{"formula": "bare AlN (11-20) surface", "case": "reaction CBr4(g) → CBr3* + Br* (dissociative adsorption; CBr3 goes to the N atom and Br to the Al atom) at two bonded surface atoms (bare Al and bare N), 1.07 nm² cell", "xc": "RPBE//r²SCAN+rVV10", "remark": "not checked against measurements", "adsorption energy E_ads of the reactant (negative = exothermic) [eV]": 0.08, "reaction energy relative to the separated reactants [eV]": -1.75}
{"formula": "bare Si(001)-2×1", "case": "reaction Al(CH3)3(g) → Al(CH3)2* + CH3* (dissociative adsorption; the two halves go to neighbouring atoms of two dimers in one row) at whichever two nearby dimer atoms give the lowest path (bare Si and bare Si), 2.36 nm² cell", "xc": "RPBE//r²SCAN+rVV10", "remark": "not checked against measurements", "adsorption energy E_ads of the reactant (negative = exothermic) [eV]": -0.11, "reaction energy from the separated reactants to the product, at the best site found [eV]": -1.64}
{"formula": "LaF3(0001) surface", "case": "ligand transfer F* + AlCl(CH3)2 → Cl* + AlF(CH3)2, which hands Cl to a top La atom (originally bonded to 9 F; already with 1 Cl in place of as many F), 1.33 nm² cell", "xc": "ωB97M-V//r²SCAN+rVV10", "remark": "not checked against measurements", "E_ads before reaction (negative = bound) [eV]": -1.85}
{"formula": "GaF3(01-12) at its fivefold site", "case": "ligand transfer F* + Ga(NMe2)3 → NMe2* + GaF(NMe2)2, which hands NMe2 to a top Ga atom (originally bonded to 5 F), 2.01 nm² cell", "xc": "RPBE//r²SCAN+rVV10", "remark": "not checked against measurements", "E_ads before reaction (negative = bound) [eV]": -0.32, "reaction energy from the separated reactants to the adsorbed products, before desorption [eV]": -0.13}
{"formula": "Si2N2O (amorphous, surface groups per nm²: 1.7 NH2, 3.4 OH, 3.4 NH)", "case": "etch step (*N)(*O)2Si(NH2) + H2O(g) → (*N)(*O)Si(NH2)(OH) + *OH (H2O breaking the Si-O back bond), at the Si that starts bonded to O at 1.63, O at 1.64, N at 1.71 and N at 1.72 Å, whose 1.63 Å bond breaks, 1.18 nm² cell", "xc": "HSE06-D3(BJ)//r²SCAN+rVV10", "remark": "not checked against measurements; one patch of a glass that a learned potential made; one site of one small amorphous model; the surface is metastable, as it has a lower form", "adsorption energy E_ads before reaction (negative = exothermic) [eV]": -0.87, "reaction energy from separated reactants to product at the most favorable site found [eV]": -0.25}
{"formula": "hydroxylated (101) face of α-cristobalite (SiO2) bearing 4.9 Q³ silanols per nm²", "case": "etch step (*O)SiCl3 + HCl(g) → *OH + SiCl4(g) (HCl breaking the last Si-O back bond; once the site has reacted with 2 HCl), 1.63 nm² cell", "xc": "HSE06-D3(BJ)//r²SCAN+rVV10 with a CCSD(T) cluster correction", "remark": "not checked against measurements", "adsorption energy E_ads before reaction (negative = exothermic) [eV]": -0.49, "ΣE(isolated products) − ΣE(isolated reactants) [eV]": 0.64, "reaction energy from separated reactants to adsorbed products [eV]": 0.21, "E_des of the gaseous product [eV]": 0.44}
{"formula": "InF3(01-12) surface", "case": "ligand transfer F* + HCOOH → HCOO* + HF, which hands HCOO to a top In atom (originally bonded to 6 F), 1.17 nm² cell", "xc": "HSE06-D3(BJ)//r²SCAN+rVV10", "remark": "not checked against measurements", "E_ads before reaction (negative = bound) [eV]": -1.13, "reaction energy from the separated reactants to the adsorbed products, before desorption [eV]": -0.27, "reaction energy ΔE = E(separated products) − E(separated reactants), lowest-energy surface structure found [eV]": -0.67}
{"formula": "Ge(100)-(2×1), with one SH and one H on each dimer, and every SH on the same side of the row", "case": "reaction S-H* + InMe3 → S-InMe2* + CH4 (first ligand exchange), 1.28 nm² cell", "xc": "ωB97M-V//r²SCAN+rVV10", "remark": "not checked against measurements", "E_ads before reaction (negative = bound) [eV]": -0.77, "energy change on going from the separated reactants to the separated products [eV]": -2.06, "reaction energy from separated reactants to adsorbed products, before desorption [eV]": -2.24, "ΔE_des of the gaseous product [eV]": 0.19}